formula, symmetry, case, theory, perpendicular strain ε_⊥ along the (0001) normal [%]
TaW2N3, P-62c, (0001) in-plane biaxial strain of +1.2%, DFT (PBE), -0.675
akimotoite (magnesium metasilicate), -, (0001) in-plane biaxial strain of -1%, DFT (PBE), 0.434
ordered Hg0.8Zn0.2Se, R3m, (0001) in-plane biaxial strain of +0.5%, DFT (PBEsol), -0.427
ordered Hf0.75Zr0.25Mo2, R3m, (0001) in-plane biaxial strain of +0.8%, DFT (PBEsol), -0.827
In6PAs3Sb2, P3m1, -3.6% biaxial strain in the (0001) plane, DFT (PBE), 2.121
RuCoNiAl6, P-3m1, +1% biaxial strain in the (0001) plane, DFT (PBEsol), -1.016
GaSbP6, R3m, (0001) in-plane biaxial strain of -1%, DFT (PBEsol), 1.410
zinc silicon nitride, R3m, (0001) in-plane biaxial strain of -0.8%, DFT (PBE), 0.388
Ge3Ga2Te6, R3m, (0001) in-plane biaxial strain of -1%, rev-vdW-DF2, 1.245
lithium hexafluoromanganate(IV), P-3m1, (0001) in-plane biaxial strain of +1%, DFT (PBEsol), -0.577
Cs2TiGe3O9, P6_3/m, (0001) in-plane biaxial strain of +0.75%, DFT (PBE), -0.383
InBi3Te3, R3m, (0001) in-plane biaxial strain of +1%, PBE+D3(BJ), -1.152
Ta2NbN3, P-62m, (0001) in-plane biaxial strain of -1%, DFT (PBE), 0.359
Sc3InGa2N6, P3m1, (0001) in-plane biaxial strain of -2.4%, DFT (r2SCAN), 1.095
Zr6NiTe2, P-62m, (0001) in-plane biaxial strain of +3.6%, DFT (PBEsol), -3.165
ordered Mg0.25Zn0.75S, P3m1, (0001) in-plane biaxial strain of +1%, DFT (PBEsol), -0.680
ordered MoS0.5Se1.5, P3m1, (0001) in-plane biaxial strain of +3%, rev-vdW-DF2, -1.347
cobalt(II) oxide, R3m, (0001) in-plane biaxial strain of -1%, DFT (PBEsol), 1.063
ordered Ga1.5Al0.5O3, R3, (0001) in-plane biaxial strain of -1.5%, DFT (PBE), 0.991
niobium phosphide, P-6m2, (0001) in-plane biaxial strain of +1.5%, DFT (PBEsol), -1.121
InGaPAs, R3m, -0.5% biaxial strain in the (0001) plane, DFT (PBEsol), 0.273
ordered PtSe1.5Te0.5, P3m1, (0001) in-plane biaxial strain of -0.8%, rev-vdW-DF2, 0.564
NaSb3O9, P6/mmm, (0001) in-plane biaxial strain of -2%, DFT (PBE), 0.285
PZT 60/40, R3m, (0001) in-plane biaxial strain of -2.4%, DFT (PBE), 1.741